{"compound": "a-Y₂O₃", "system": "reaction Y-O + NH3 → Y-NH2 + H-O of one molecule with one Y-O bond, at one 2.12 Å bond picked for a low transition state, with the attacked Y bonded to 5 O, and the leaving O to 4 Y at angles of 96°, 98° and 160° to the bond, with the molecule beside it, before it reacts", "method": "r2SCAN+rVV10", "remark": "a learned potential made the glass; other bonds change too", "attacked-Y Bader charge [e]": 2.20, "partial charge (Bader) on the leaving O [e]": -1.43, "Bader charge q of the N from the incoming molecule [e]": -1.49, "Bader charge q(H) of the transferred atom [e]": 0.47}